Calculated properties

formula	case	theory	remark	result
amorphous Al2O3 on amorphous InGaZnO4	O vacancy (charge 0; 2.0 Å into the amorphous Al2O3 from the interface; nearest its centre are In at 1.3 Å, Al at 1.9 Å and O at 2.8 Å) in a stack	PBEsol on HSE06 geometries	atoms' shifts narrowly missed their lab check; one small model of the interface; includes a wider rearrangement of the stack	initial-state Al 2p XPS shift produced by the defect at a single atomic site 3.3 Å from its center 0.27 eV; initial-state Ga 2p XPS shift produced by the defect at a single atomic site 3.5 Å from its center 0.14 eV; initial-state O 1s XPS shift produced by the defect at a single atomic site 3.9 Å from its center 0.16 eV
amorphous Al2O3 on amorphous SiO2	interstitial H (charge -1; 0.3 Å into the amorphous SiO2 from the interface; nearest its centre are H at 0.0 Å, Al at 1.6 Å and Al at 2.0 Å) in a stack	PBEsol on HSE06 geometries	atoms' shifts narrowly missed their lab check; one small model of the interface; includes a wider rearrangement of the stack; atoms move off their sites	initial-state Al 2p XPS shift produced by the defect at a single atomic site 3.5 Å from its center -0.26 eV; initial-state O 1s XPS shift produced by the defect at a single atomic site 3.5 Å from its center -0.45 eV; initial-state Si 2p XPS shift produced by the defect at a single atomic site 3.5 Å from its center -0.58 eV; initial-state O 1s XPS shift produced by the defect at a single atomic site 3.7 Å from its center -0.81 eV
overlayer of Al2O3 on (001)-oriented In0.5Ga0.5As terminated by cations	O vacancy (charge +2; 3.3 Å into the amorphous Al2O3 from the interface; nearest its centre are Al at 2.2 Å, O at 2.5 Å and Al at 2.5 Å) in a stack	PBEsol on HSE06 geometries	atoms' shifts narrowly missed their lab check; one small model of the interface; the alloy is an ordered stand-in	initial-state Al 2p XPS shift produced by the defect at a single atomic site 2.9 Å from its center 0.85 eV; initial-state O 1s XPS shift produced by the defect at a single atomic site 3.0 Å from its center 0.17 eV; initial-state Al 2p XPS shift produced by the defect at a single atomic site 3.1 Å from its center 0.88 eV; initial-state Al 2p XPS shift produced by the defect at a single atomic site 3.2 Å from its center 0.66 eV; initial-state O 1s XPS shift produced by the defect at a single atomic site 3.2 Å from its center 0.47 eV